Computed values

Crystal  Symmetry  Method  Result
PuSn2I6  C2/m  r2SCAN+rVV10  nearest neighbours (Sn–I) 3.18 Å; nearest neighbours (Pu–I) 3.20 Å
Sn$_{2}$SiSe$_{4}$  Cm  r2SCAN+rVV10  nearest neighbours (Si–Se) 2.25 Å; nearest neighbours (Sn–Se) 2.81 Å